Simulation summary

crystal & symmetry & theory & plasma frequency ωp of the free electrons [eV] \\
\hline
Nb2AcO6 & P4/mmm, #123 & r2SCAN, from the optical spectrum & 2.98 \\